Computed values

Formula  Space group  Case  Theory  Remark  Result
SnGePI  Pmn2<sub>1</sub>  2D slab, 1-layer-thick film  SevenNet-l3i5 (machine-learned potential)  doubtful: it includes the strain energy of another functional's geometry  formation enthalpy -0.2 eV/atom
3C-SiC  F-43m  (110) surface plane, d<sub>slab</sub> = 7.8 Å, hydrogen termination  PET-MAD-S 1.6+D3(BJ) (machine-learned potential)  -  surface energy referenced to the bulk and molecular H<sub>2</sub> 0.269 J/m^2